Within r²SCAN with spin–orbit coupling, C16H13F6N5O [P1] is found to have a r2SCAN gap with the coupling of 3.94 eV.

Within r²SCAN with spin–orbit coupling, the lanthanum yttrium scandium oxide La3YSc4O12 [Pm, monoclinic] is found to have a r2SCAN gap with the coupling of 4.58 eV.

Zn2AlSbO12H12 [P-3, trigonal] was studied in r²SCAN with spin–orbit coupling, where its r2SCAN gap with the coupling equals 3.46 eV.

H2Cl4 [Cm, monoclinic] was studied in r²SCAN with spin–orbit coupling, where its r2SCAN gap with the coupling equals 2.91 eV.

Within r²SCAN with spin–orbit coupling, anhydrous thallium alum (TlAl(SO4)2) [P-3m1, trigonal] is found to have a r2SCAN gap with the coupling of 5.28 eV.

C7H10N2O6 [C2/c, monoclinic] was studied in r²SCAN with spin–orbit coupling, where its r2SCAN gap with the coupling equals 5.15 eV.

Sr4SnSe5 [I4] was studied in r²SCAN with spin–orbit coupling, where its r2SCAN gap with the coupling equals 2.17 eV.

tetragonal potassium antimony hexafluoride [P42/mcm, tetragonal] was studied in r²SCAN with spin–orbit coupling, where its r2SCAN gap with the coupling equals 6.25 eV.

SnBrCl [Pnma, orthorhombic] was studied in r²SCAN with spin–orbit coupling, where its r2SCAN gap with the coupling equals 2.90 eV.

Within r²SCAN with spin–orbit coupling, the francium protactinium chloride FrPaCl6 [R-3m, rhombohedral] is found to have a r2SCAN gap with the coupling of 2.70 eV.

Within r²SCAN with spin–orbit coupling, zavaritskite (BiOF) [P4/nmm] is found to have a r2SCAN gap with the coupling of 3.30 eV. When it is measured, the band gap is 3.6 eV (approximate value).

Within r²SCAN with spin–orbit coupling, the barium gallium arsenide BaGa2As2 [P21/c, monoclinic] is found to have a r2SCAN gap with the coupling of 1.49 eV.

LiRbTeCl6 [P312, trigonal] was studied in r²SCAN with spin–orbit coupling, where its r2SCAN gap with the coupling equals 2.97 eV.

La3BO3N2 [Pnma, orthorhombic] was studied in r²SCAN with spin–orbit coupling, where its r2SCAN gap with the coupling equals 1.50 eV.

LiYMg2S4 [P2/m] was studied in r²SCAN with spin–orbit coupling, where its r2SCAN gap with the coupling equals 2.16 eV.

Within r²SCAN with spin–orbit coupling, C9H4Cl6O4 [P21, monoclinic] is found to have a r2SCAN gap with the coupling of 3.94 eV.

Within r²SCAN with spin–orbit coupling, the barium iridium hydride Ba3Ir2H12 [P-3m1, trigonal] is found to have a r2SCAN gap with the coupling of 3.18 eV.

Within r²SCAN with spin–orbit coupling, La4NS3Cl3 [P63mc, hexagonal] is found to have a r2SCAN gap with the coupling of 3.34 eV.

Within r²SCAN with spin–orbit coupling, SrCaSe2 [P4/mmm] is found to have a r2SCAN gap with the coupling of 2.42 eV.

C4H6N6O6 [P-1, triclinic] was studied in r²SCAN with spin–orbit coupling, where its r2SCAN gap with the coupling equals 2.30 eV.

the calcium gallium aluminum sulfide CaGaAlS4 [Cmcm, orthorhombic] was studied in r²SCAN with spin–orbit coupling, where its r2SCAN gap with the coupling equals 2.06 eV.

Bi3AsS6 [P21/m, monoclinic] was studied in r²SCAN with spin–orbit coupling, where its r2SCAN gap with the coupling equals 0.61 eV.

Hg3Ta2SO4F10 [Fdd2, orthorhombic] was studied in r²SCAN with spin–orbit coupling, where its r2SCAN gap with the coupling equals 3.05 eV.

Within r²SCAN with spin–orbit coupling, NaScV2O7 [C2] is found to have a r2SCAN gap with the coupling of 3.53 eV.

double perovskite YBa2SbO6 was studied in r²SCAN with spin–orbit coupling, where its r2SCAN gap with the coupling equals 4.76 eV.

Within r²SCAN with spin–orbit coupling, C12H16N2OS [P-1, triclinic] is found to have a r2SCAN gap with the coupling of 3.31 eV.

Ga3Li4Si3O12Cl sodalite was studied in r²SCAN with spin–orbit coupling, where its r2SCAN gap with the coupling equals 5.24 eV.

C11H18Cl2N4OZn [P-1, triclinic] was studied in r²SCAN with spin–orbit coupling, where its r2SCAN gap with the coupling equals 4.68 eV.

C22H32N2O5 [P1] was studied in r²SCAN with spin–orbit coupling, where its r2SCAN gap with the coupling equals 4.51 eV.

the lead telluride PbTe2 [Pa-3, cubic] was studied in r²SCAN with spin–orbit coupling, where its r2SCAN gap with the coupling equals 0.00 eV.

lanthanum oxycyanamide (La2O2(CN2)) [P-3m1, trigonal] was studied in r²SCAN with spin–orbit coupling, where its r2SCAN gap with the coupling equals 4.07 eV.

ScN2H6Br3 [P-1, triclinic] was studied in r²SCAN with spin–orbit coupling, where its r2SCAN gap with the coupling equals 3.57 eV.